DFT results

Task: estimate the LC-ωPBE-D3(BJ)/SMD//B3LYP-D4 result for oxidative attack by aqueous H2O2 on the Ge–H bond of the Ge model cluster GeH(GeH3)2-H (one-step oxidation pathway at c_etchant = 1 M, model with 3 additional explicit H₂O) (remark: this method missed its lab check; B3LYP-D4 and ωB97M-V disagree, so the saddle may be misplaced; ωB97M-V's barriers for Ge and SiGe are far above those from measured etch rates).
Answer: Gibbs energy barrier at 25 °C (largest rise from the reactants or any minimum reached first) 181.5 kJ/mol and log10 of the Eyring rate per bond in s⁻¹ (25 °C, 1 mol/L of etchant) -19.0

Q: What does a collision-limit estimate on r2SCAN-D4//PBE0-D3(BJ) give for the gas-phase reaction CdH → Cd + H (remark: not checked against measurements)?
A: The log10 of an upper bound on the high-pressure rate constant in s⁻¹ (200 °C) is 3.8, the log10 of an upper bound on the high-pressure rate constant in s⁻¹ (300 °C) is 5.7 and the log10 of an upper bound on the high-pressure rate constant in s⁻¹ (400 °C) is 7.0.